Simulation summary

formula, system, method, remark, result
interstitial S atom located within the sheet of suspended monolayer GaS, -, dielectric-dependent range-separated hybrid r²SCAN, the same atoms are lower as another defect; such values missed their lab check, transition level above valence band (-1/-2) 4.16 eV; transition level below conduction band (-1/-2) 0.13 eV; transition level relative to the vacuum level (-1/-2) -3.17 eV
α-gallium sesquioxide, molybdenum interstitial defect, G₀W₀@r²SCAN + r²SCAN relaxation energies, a lower state may be missing; less sure for a partly filled d or f shell; an unsure finite-size correction; the host's gap may be too narrow; the guest may have taken a host atom's site; not converged with the cell's size; not checked against measurements, transition level above valence band (+6/+5) 1.46 eV